Au4Cu3In in C2/m, neutral Cu-on-In antisite, 32-atom cell | GGA-PBEsol (remark: doubtful: it relaxed to a cell whose proportions differ from the given one's by over 8%) | density of states within about 0.4 eV of the Fermi level 0.308 states/eV per atom